Hg2P3Cl [C2/c] was studied in DD-r2SCANH with spin-orbit coupling, where its DD-r2SCANH minimum direct gap minus fundamental gap equals 0.53 eV.
Rh2 Si2 Th1 [I4/mmm] was studied in r2SCAN meta-GGA, where its width of the photon-energy range with indefinite permittivity equals 0.00 eV, its CIELAB chroma equals 3, its CIE 1976 lightness (L*) equals 74, its CIELAB a* equals 2, its b* component in CIE L*a*b* color space equals 2 and its minimum ħω_p over polarizations equals 3.54 eV.
Within GGA-PBEsol, Ba2 Cu1 O6 Tl2 [I4/mmm] is found to have a total magnetic moment per atom of 0.0 μ_B/atom.
In1 Sc1 Se2 [R-3m] (temperature: 600, bands: hse06, carriers: electrons, doping: 19) was studied in strained cells' levels (r2SCAN, without spin-orbit coupling), where its conduction-band deformation potential equals 1.6 eV.